Calculated properties

magnesium orthovanadate in Cmce, no. 64, tungsten substitutional on magnesium (site 1 of 2), on 1 of 6 sublattice sites; r2SCAN+rVV10 (remark: doubtful: differences from other cells or methods may come from unequal k-meshes, smearings or other settings); highest spin magnetic moment among all atomic sites 0.964 Bohr magnetons
D019 Ir₃W in P6₃/mmc, no. 194, (101̄0) facet, film thickness 14.3 Å; DFT-PBEsol; surface energy σ 3.4 J/m²
IrBa in R3̄m, no. 166, (112̄0) facet, film thickness 4.4 Å; DFT (LDA); magnetization M 0.0 μB per atom
Hg₂CdAg₃P₃S₁₂ in C2, no. 5; DFT-r2SCAN; E_f -0.3 eV/atom
CaMgP in I4/mmm, In substituting for Mg, 1 in 10; DFT-HSE06; calculated HOMO-LUMO energy gap ΔEHL 0.000 eV
BiPdSe in P2₁3, no. 198, nickel substitutional on palladium, on 1 of 8 sublattice sites; DFT-r2SCAN; DOS near EF (about ±0.4 eV) 0.410 states/eV per atom
PdAg₂Y₃Si₂Ge in Amm2, no. 38; DFT (LDA) (remark: doubtful: it includes the strain energy of another functional's geometry); excess enthalpy over a mechanical mixture of P6̄2m Y₃Ag₃Si₂Ge and P6̄2m Y₃Pd₃Si₂Ge 3.602 meV/atom
MgNbCo2 in Fm-3m; SevenNet-0 (machine-learned potential); V/N 14 Å^3/atom